Crystal  Symmetry  Functional  Remark  Result
UCu3K2S5  Cmcm, orthorhombic  HSE06 hybrid DFT  -  calculated Eg 0.00 eV
VRb2S3  Cmcm, orthorhombic  r2SCAN+rVV10  -  mean-field critical temperature 202 K; ΘCW 202 K; magnon band width 207 meV; spin wave stiffness D 28 meV Å²; exchange stiffness coefficient 0.07 pJ/m
CoMnSrAs2  I-4m2, tetragonal  r2SCAN meta-GGA  -  largest sphere-integrated spin magnetic moment 3.61 Bohr magnetons
ZnHgK2F6  Fm-3m, cubic  r2SCAN meta-GGA  -  F 2p PDOS per atom integrated over occupied states 5.8; band center ε_2p − E_VBM of occupied F states -2.98 eV
US2I2  C2/m, monoclinic  r2SCAN+rVV10  -  largest sphere-integrated spin magnetic moment 1.95 Bohr magnetons
TiFeNiZn  F-43m  r2SCAN meta-GGA  -  reflectivity for light of wavelength 450 nm 57 %; reflectivity for light of wavelength 550 nm 52 %; reflectivity for light of wavelength 633 nm 52 %; reflectivity for light of wavelength 650 nm 51 %
C11H9BrO4  P2_1, monoclinic  r2SCAN+rVV10 shifted to the HSE06 gap  -  calculated onset–gap separation (E_onset − E_gap) 0.01 eV; energy at which direct absorption first reaches 10 per micrometre 2.96 eV; coefficient of direct absorption for 589 nm light 0.00 per μm; ideal solar cell efficiency η (thickness L = 0.5 μm, direct absorption) 5.1 %
GaNi3Ca2  P6_3/mmc, hexagonal  r2SCAN meta-GGA  -  shortest Ni–Ga bond length 2.53 Å; shortest Ca–Ni bond length 2.96 Å
CrAl2O5  Cmcm, orthorhombic  HSE06 hybrid DFT  -  calculated direct gap Eg^dir 2.66 eV
β-LiAsSe2  -  r2SCAN meta-GGA  -  B0 23 GPa
Tl3Nd  Pm-3m, cubic  r2SCAN meta-GGA  4f levels left out  calculated Eg 0.00 eV
Ruddlesden–Popper Al2Dy2SrO7  -  r2SCAN meta-GGA  -  Vzz at the Sr nucleus 5.12 ×10²¹ V/m²; EFG asymmetry (Sr) 0.00; magnitude of the Sr quadrupole coupling constant 37.8 MHz; frequency of the uppermost Sr NQR line 6.30 MHz; Vzz at the Al nucleus 1.61 ×10²¹ V/m²; EFG asymmetry (Al) 0.00
SrIrZnGa2  P4/mmm  r2SCAN meta-GGA  -  avg. Bader vol. (Sr) 21.2 Å³; avg. Bader vol. (Ir) 25.7 Å³; avg. Bader vol. (Zn) 20.0 Å³; avg. Bader vol. (Ga) 21.9 Å³
InRh2Y  P4/mmm, tetragonal  r2SCAN meta-GGA  -  Vzz at the Y nucleus 1.92 ×10²¹ V/m²; EFG asymmetry (Y) 0.00; Vzz at the Rh nucleus -5.78 ×10²¹ V/m²; EFG asymmetry (Rh) 0.16; Vzz at the In nucleus 4.39 ×10²¹ V/m²; EFG asymmetry (In) 0.00
C8H11N5O3  P-1, triclinic  r2SCAN+rVV10  -  shortest H–N bond length 1.02 Å; shortest C–H bond length 1.08 Å; shortest C–O bond length 1.23 Å; shortest C–N bond length 1.32 Å
ZnBa2Ge2  C2/m, monoclinic  r2SCAN meta-GGA  -  E_form -0.57 eV atom⁻¹